Q: What does HSE06 with spin-orbit coupling give for rhombohedral Sn₄CdTe₅ [R3̄m]?
A: The calculated band gap is 0.0 eV.

Task: estimate the G0W0@r2SCAN (without spin-orbit coupling, for such light atoms) result for LiPH2 [Imm2].
Answer: calculated min. direct gap (G0W0, incl. SOC) 4.96 eV and calculated offset of the smallest direct gap above the band gap in G0W0 with SOC 0.36 eV

Task: estimate the r2SCAN+rVV10 result for tetragonal cesium tin tribromide [I4/mcm].
Answer: frequency of the lowest-lying optical mode 15 cm^-1, maximum phonon frequency ω_max at Γ (with NAC) 162 cm^-1 and frequency of Cs vibrating in phase with its periodic images 41 cm^-1

Q: What does r2SCAN give for tetragonal Cu₄SrBaO₄ [I4̄m2]?
A: The mass per unit volume is 5.79 g cm⁻³, the energy above the convex hull of competing phases is 24 meV/atom and the E_coh per atom is 4.58 eV per atom.